DFT results

[transition-state theory on HSE06-D3(BJ)//r2SCAN+rVV10 with a ωB97M-V cluster correction] α-cristobalite SiO2(101) with 4.9 single silanols per nm², reaction O-BCl2* + H2O2 → O-BCl(OOH)* + HCl (co-reactant's ligand exchange; following O-H* + BCl3 → O-BCl2* + HCl; the grafted B is bonded to one O of the surface), 1.63 nm² cell (remark: r2SCAN+rVV10 missed its lab check on barriers): log_10 k(300 °C) for barrier crossing by the adsorbed reactant (k in s⁻¹) = 9.1, log_10 k(400 °C) for barrier crossing by the adsorbed reactant (k in s⁻¹) = 9.6